GGA-PBEsol predicts that rhombohedral ZnMg2Cd2Te5 (R3m) has a me* of 0.10 m_e.

LAK predicts that rhombohedral Zn4MgSe5 (R3m) (in the CdZn4Se5 lattice) has a me* of 0.16 m_e.

GFN1-xTB (tight binding) gives monoclinic HfGeSi4N8 (Pm) (under biaxial strain of +2.4% in the (001) plane) (remark: doubtful) a me* of 4.67 m_e.

GGA-PBEsol gives trigonal AlInN2 (P3m1) a me* of 0.13 m_e.

optB88-vdW gives Ti3GeO8 (P3m1) (+2% biaxial strain in the (11-20) plane, other dimensions held) a me* of 1.40 m_e.

GGA-PBEsol predicts that monoclinic RbBSe3 (P21/c) (under biaxial strain of +0.8% in the (100) plane) has a me* of 0.89 m_e.

GGA-PBE gives trigonal W4Se3Te5 (P3m1) (under biaxial strain of +1.6% in the (0001) plane) a me* of 0.52 m_e.

r2SCAN+D3(BJ) predicts that Zn3SeTe2 (P3m1) has a me* of 0.14 m_e.

r²SCAN predicts that orthorhombic TiFeBiPbO6 (Imm2) (-1.5% biaxial strain parallel to (100), zero out-of-plane strain) has a me* of 1.57 m_e.

r²SCAN predicts that monoclinic TiHf2GeO8 (Cm) has a me* of 5.51 m_e.

GGA-PBEsol predicts that trigonal ZnMg3O4 (P3m1) (+3% biaxial strain parallel to (11-20), zero out-of-plane strain) has a me* of 0.29 m_e.

AM05 gives trigonal HfSiC2 (P3m1) a me* of 0.80 m_e.

PBE+D3(BJ) predicts that monoclinic W4S5Se3 (Cm) (uniaxial strain ∥ [001]: -1%) (remark: doubtful) has a me* of 0.48 m_e.

GGA-PBEsol gives trigonal AlGa2In3N6 (P3m1) (remark: doubtful: the gap is so narrow that the bands may be inverted) a me* of 0.07 m_e.

PBE+D3 predicts that tetragonal ZnPbCs2Br6 (I4/m) has a me* of 0.28 m_e.

r²SCAN gives tetragonal Ge2ZrTiO6 (I4mm) a me* of 0.43 m_e.

r²SCAN predicts that rhombohedral AlInP2 (R3m) (in the GaAlP2 lattice) has a me* of 0.33 m_e.

GGA-PBE predicts that tetragonal HfGeO4 (P-421m) has a me* of 0.40 m_e.

PBE+D3 gives trigonal Ga3InTe4 (P3m1) (remark: doubtful: the gap is so narrow that the bands may be inverted) a me* of 0.32 m_e.

GGA-PBEsol gives GaAl2BN4 (P3m1) a me* of 0.31 m_e.

GGA-PBE predicts that monoclinic ZnPdP4 (Pc) has a me* of 0.29 m_e.

LDA gives BaCd2P2 (P-3m1) (+0.8% biaxial strain in the (0001) plane) a me* of 0.14 m_e.

GGA-PBE predicts that rhombohedral Zn3Mg2O5 (R3m) (uniaxial strain ∥ [0001]: -2%) has a me* of 0.23 m_e.

GGA-PBE gives 2H-GaAs a me* of 0.03 m_e. When GaAs (cubic, F-43m) is measured, the electron mass is 0.067 m_e (300 K).